- TiTaRuCo [P4mm]: GGA-PBE formation energy -0.40 eV/atom